Computed values

| Formula | Symmetry | System | Method | Remark | γ_surf [J/m^2] |
|---|---|---|---|---|---|
| cubic Pd2 Sn1 Zr1 | Fm-3m, #225 | (111) surface | DFT-r2SCAN | - | 1.43 |
| Ga7AlSb8 | F-43m | (110) surface | DFT-r2SCAN | - | 0.58 |
| tetragonal zircon BVO | - | (301) surface | DFT-r2SCAN | - | 0.45 |
| monoclinic Ag1 Hg2 In1 S4 | Cm, #8 | (31-3) surface | DFT-r2SCAN | - | 0.29 |
| BiIn7Se20 | Cm | (20-1) surface | r2SCAN+rVV10 | perhaps lowered by a distortion | 0.18 |
| monoclinic Bi5 Na1 O18 Ta4 | Cm, #8 | (111) surface | DFT-r2SCAN | - | 0.90 |
| orthorhombic Ge2 Pt3 | Cmcm, #63 | (111) surface | DFT-r2SCAN | - | 1.18 |
| cubic Co1 Cr1 Ga2 | Fm-3m, #225 | (211) surface | DFT-r2SCAN | - | 1.43 |
| orthorhombic Co1 Ge2 Sc3 | Pnma, #62 | (201) surface | DFT-r2SCAN | - | 1.39 |
| Ta7Nb8PtC16 | P-1 | (100) surface | DFT-r2SCAN | - | 1.78 |
| hexagonal Sc1 Si1 W1 | P-62m, #189 | (20-21) surface | DFT-r2SCAN | - | 2.02 |
| tetragonal B2 Fe1 Rh1 Ru4 Ti2 | P4/mbm, #127 | (210) surface | DFT-r2SCAN | - | 2.73 |
| tetragonal Ge1 In4 S3 | I4/mmm, #139 | (101) surface | DFT-r2SCAN | - | 0.46 |
| monoclinic In2 Li2 S6 Si1 | Cc, #9 | (110) surface | DFT-r2SCAN | - | 0.38 |
| tetragonal Ba3 F12 Y2 | P4/mbm, #127 | (211) surface | DFT-r2SCAN | - | 0.57 |
| chalcopyrite zinc tin antimonide | - | (112) surface | r2SCAN+rVV10 | may be polar | 0.68 |
| monoclinic N3 V32 | P2/m, #10 | (100) surface | DFT-r2SCAN | - | 2.84 |
| orthorhombic O7 Se1 Te2 | Pmn21, #31 | (010) surface | r2SCAN+rVV10 | - | 0.35 |
| tetragonal Nb5Ge3 | - | (114) surface | DFT-r2SCAN | - | 2.20 |
| monoclinic Ge2 O6 V1 | C2/c, #15 | (11-1) surface | DFT-r2SCAN | - | 0.77 |
| monoclinic Cr1 Fe4 Na3 O9 | C2/c, #15 | (010) surface | r2SCAN+rVV10 | - | 1.03 |
| Pb3GeTe4 | P4/mmm | (110) surface | r2SCAN+rVV10 | - | 0.30 |
| monoclinic Cu18 P18 Sr17 Zn1 | C2, #5 | (201) surface | DFT-r2SCAN | - | 0.91 |
| monoclinic Mg1 O8 Zn7 | Cm, #8 | (010) surface | DFT-r2SCAN | - | 1.68 |
| cubic Mg3 O4 Ti1 | Pm-3m, #221 | (310) surface | DFT-r2SCAN | - | 1.15 |
| orthorhombic In4 P3 Sb1 | Amm2, #38 | (100) surface | r2SCAN+rVV10 | - | 0.68 |
| tetragonal Ca1 Ir2 Zr2 | I4/mmm, #139 | (001) surface | DFT-r2SCAN | - | 1.24 |
| AuScO2 | P63/mmc | (21-30) surface | DFT-r2SCAN | - | 1.05 |
| hexagonal H1 Hf1 Sb1 | P-6m2, #187 | (11-22) surface | DFT-r2SCAN | - | 1.20 |
| tetragonal Al1 H1 O4 Sr3 | I4/mcm, #140 | (301) surface | DFT-r2SCAN | may be polar | 1.08 |
| monoclinic Au7 Cu5 | C2/m, #12 | (30-1) surface | DFT-r2SCAN | - | 1.09 |
| cubic Ge1 Si1 V6 | Pm-3, #200 | (210) surface | DFT-r2SCAN | - | 2.42 |